1. tetradymite-type Sb2Te2Se: r²SCAN+D4 calculated EP at the smallest direct gap 0.89 eV
2. Pr2CuFeO6 in No. 14: Meep, on r²SCAN+U with the gap of HSE06 ER of the wire-grid polarizer (WGP) at 365 nm 5.8 dB, WGP transmittance at 365 nm 73 %
3. Pt6B in C2/c, (001) surface: r²SCAN vacuum work function 5.69 eV
4. Ni2AlSi3 in P-4m2, spin-orbit: if heavy: phonons alone in r²SCAN, at 300 K ρph(300 K) 5.48 μΩ·cm, electron mean free path at 300 K 28.0 nm
5. Ag2BeSiTe4 in I-4: strained cells' stresses (r²SCAN+rVV10) P-wave modulus (AMSET input) 79 GPa
6. Tl3ScSe3 in P21/m: r²SCAN+rVV10 density 7.35 g/cm³, energy relative to competing phases 5 meV/atom, crystal binding energy relative to isolated atoms 3.78 eV/atom
7. CIPS (CuInP2S6): r²SCAN+rVV10 V/N 21.1 Å³ per atom
8. GaMoO4 in No. 109: r²SCAN+U total magnetic moment per atom 0.00 μ_B/atom
9. BaSb2 in P21/m: r²SCAN maximum zone-center phonon frequency without the nonanalytic correction 166 cm^-1, lowest optical phonon frequency 42 cm^-1, ν(Ba) for oscillation in unison with its own images 80.8 cm^-1
10. HfAsH in No. 187: r²SCAN+rVV10 density 10.54 g/cm³, energy relative to competing phases -225 meV/atom, crystal binding energy relative to isolated atoms 5.04 eV/atom
11. HfSnO4 in No. 65: TASK calculated TASK band gap indirectness (E_dir − Eg) 0.00 eV
12. B2 LaIn: r²SCAN total magnetic moment per atom 0.00 μ_B/atom